Calculated properties

Si(110) with an overlayer of SiO$_2$, Si atom (bonded to 3 O at 1.60 to 1.65 Å and 1 Si at 2.31 Å; 1.3 Å from the defect's centre; 2.1 Å into the amorphous SiO2 from the interface) at an O vacancy (charge 0; 2.5 Å into the amorphous SiO2 from the interface) in a stack by PBEsol ΔSCF on HSE06 geometries (remark: atoms' shifts narrowly missed their lab check; one small model of the interface; the frozen core made Si's shifts 12% too large in test molecules) -> Si 2p core-level shift relative to the same atom in the defect-free structure -0.72 eV, Si 2p ΔBE, initial-state part (with defect minus without, same atom) -0.32 eV, final-state component of the Si 2p CLS vs. the same atom in the defect-free cell -0.40 eV